Simulation summary

bilayer of GaSe-type Ga2SSe (Se-Ga-Ga-S from the bottom) on HfS2 in AbC BaaB stacking, sites labeled bottom to top, uppercase for anions and lowercase for cations, strained to the same lattice parameter by optB86b-vdW (remark: not checked against measurements) → dipole potential step (upper vacuum relative to lower vacuum) -267.7 mV, interlayer shear frequency ωS in the rigid-layer model 11.1 cm⁻¹, interlayer breathing frequency ωLB in the rigid-layer model 28.3 cm⁻¹